DFT results

compound & symmetry & system & theory & remark & specific surface energy [J/m²] \\
\hline
CoPtNiAl(11-20) surface & R3m, No. 160 & film thickness 4.0 Å & PBEsol+SOC & - & 1.98 \\
SrFeO6I(11-20) surface & P312, No. 149 & film thickness 10.4 Å & HISS & not the ground state; doubtful: it includes the strain energy of another functional's geometry & 1.68 \\
HfAu5(1 0 0) surface & C2/m, No. 12 & film thickness 13.2 Å & HSE12s & doubtful: it includes the strain energy of another functional's geometry & 1.11 \\
CuPtF6 & R-3 & (10-10) surface, 5.8 Å film & GGA-PBEsol & - & 0.56 \\